crystal & system & functional & remark & sliding barrier (out of AbBcA BcCaB stacking) [meV per unit cell] & sliding barrier per area (out of AbBcA BcCaB stacking) [meV/Å²] & sliding barrier (out of AbBcA CaAbC stacking) [meV per unit cell] \\
\hline
bilayer of α-In2Se3-type Al2Se3 (fourfold side down) sliding from AbBcA BcCaB to AbBcA CaAbC stacking & stacking sequence read from the bottom up, capital letters denote anions & optB86b-vdW & not checked against measurements; rough, as the gap is nearly or fully closed; sensitive to the choice of valence shells; a change to the β form may be easier than sliding & 18.04 & 1.472 & 11.76 \\